Within HISS, substitutional tin (Sn_In) with additional fluorine near the a-HfO2/a-In2O3 heterointerface (z = 0.3 Å into amorphous In2O3, with z = 0 at interface 1) (remark: one site in one model; a metastable level in HSE06; its depth differs with its charge; the same calculation in HSE06 missed its lab check) is found to have a (+1/0) charge transition level above the VBM of amorphous In2O3 of 1.04 eV.